According to r2SCAN+U, scaled to measurement, BaCa₂O₃ (P-3m1, no. 164) has an energy of Mn²⁺'s emission from r2SCAN+U of 1.84 eV.
At the r2SCAN+U, scaled to measurement level, Mg₂AlO₂(BO₃) (Pbam, no. 55) (ion: Mn2+) shows an energy of Mn²⁺'s emission from r2SCAN+U of 1.58 eV.